Simulation summary

Task: estimate the r²SCAN result for Tb2MgPd2 (space group P4/mbm).
Answer: lightness (L*) 78, colour parameter a* 0.00, color parameter b* 6 and C* (CIELAB color) 6

Q: What does r²SCAN give for Pt4RhNi4 (space group I4/mmm, no. 139)?
A: The lightness (L*) is 88, the colour parameter a* is -2, the color parameter b* is 5 and the C* (CIELAB color) is 5.

Q: What does r²SCAN give for In9Co2Ba (space group P6/mmm, no. 191)?
A: The lightness (L*) is 82, the colour parameter a* is 2, the color parameter b* is -3 and the C* (CIELAB color) is 3.

Q: What does r²SCAN give for CrYB4 (space group Pbam, no. 55)?
A: The lightness (L*) is 75, the colour parameter a* is 0.00, the color parameter b* is 2 and the C* (CIELAB color) is 2.

Task: estimate the r²SCAN result for Cu5Si2 (space group Cmcm, no. 63).
Answer: lightness (L*) 86, colour parameter a* 9, color parameter b* 19 and C* (CIELAB color) 21

Q: What does r2SCAN+rVV10 give for La6SbS5 (space group C2/m, no. 12)?
A: The lightness (L*) is 47, the colour parameter a* is 1, the color parameter b* is -18 and the C* (CIELAB color) is 18.

Task: estimate the r²SCAN result for Sr2CaZn2 (space group P4/mbm).
Answer: lightness (L*) 88, colour parameter a* 2, color parameter b* 0.00 and C* (CIELAB color) 2

Q: What does r²SCAN give for GaPd6Fe (space group P4/mmm, no. 123)?
A: The lightness (L*) is 85, the colour parameter a* is -1, the color parameter b* is 1 and the C* (CIELAB color) is 2.

Task: estimate the r²SCAN result for GaAg3Y4 (space group R-3m, no. 166).
Answer: lightness (L*) 72, colour parameter a* 1, color parameter b* 4 and C* (CIELAB color) 4

Q: What does r²SCAN give for ZnRuNiTa (space group F-43m, no. 216)?
A: The lightness (L*) is 77, the colour parameter a* is 2, the color parameter b* is 1 and the C* (CIELAB color) is 2.

Q: What does r²SCAN give for Co4ScP2 (space group P4_2/mnm, no. 136)?
A: The lightness (L*) is 78, the colour parameter a* is 2, the color parameter b* is 4 and the C* (CIELAB color) is 4.

Task: estimate the r²SCAN result for Ti6MnTe2 (space group P-62m).
Answer: lightness (L*) 77, colour parameter a* 3, color parameter b* 1 and C* (CIELAB color) 3

Task: estimate the r²SCAN result for Sn6GaBa2 (space group Fm-3m, no. 225).
Answer: lightness (L*) 84, colour parameter a* -1, color parameter b* -1 and C* (CIELAB color) 1

Task: estimate the r²SCAN result for Pd5SiBi (space group P4/mmm, no. 123).
Answer: lightness (L*) 81, colour parameter a* 2, color parameter b* 3 and C* (CIELAB color) 3

Task: estimate the r²SCAN result for Al20V2Ca (space group Fd-3m, no. 227).
Answer: lightness (L*) 85, colour parameter a* -1, color parameter b* 0.00 and C* (CIELAB color) 1

Task: estimate the r²SCAN result for Sn3Pt4MgBa2 (space group P-4m2, no. 115).
Answer: lightness (L*) 79, colour parameter a* -2, color parameter b* 15 and C* (CIELAB color) 15

Task: estimate the r²SCAN result for NiRhAs (space group Pnma).
Answer: lightness (L*) 76, colour parameter a* 0.00, color parameter b* 0.00 and C* (CIELAB color) 0.00

Task: estimate the r²SCAN result for Y2CoPdAl4 (space group Amm2).
Answer: lightness (L*) 77, colour parameter a* 3, color parameter b* 0.00 and C* (CIELAB color) 3

Q: What does r²SCAN give for Ru2SrGeN (space group Cmcm, no. 63)?
A: The lightness (L*) is 77, the colour parameter a* is 0.00, the color parameter b* is 0.00 and the C* (CIELAB color) is 0.00.

Q: What does r²SCAN give for Y2IrAuAl4 (space group Amm2)?
A: The lightness (L*) is 78, the colour parameter a* is 1, the color parameter b* is 6 and the C* (CIELAB color) is 6.

Task: estimate the r²SCAN result for HfNbSi (space group Pnma).
Answer: lightness (L*) 77, colour parameter a* -1, color parameter b* 3 and C* (CIELAB color) 3

Task: estimate the r²SCAN result for La4Sn2N (space group I4/mmm).
Answer: lightness (L*) 69, colour parameter a* 1, color parameter b* 0.00 and C* (CIELAB color) 1

Task: estimate the r²SCAN result for PdNi3CaB (space group P6/mmm, no. 191).
Answer: lightness (L*) 79, colour parameter a* 0.00, color parameter b* 4 and C* (CIELAB color) 4

Task: estimate the r²SCAN result for GaRu2Y2 (space group Immm, no. 71).
Answer: lightness (L*) 77, colour parameter a* -1, color parameter b* -1 and C* (CIELAB color) 1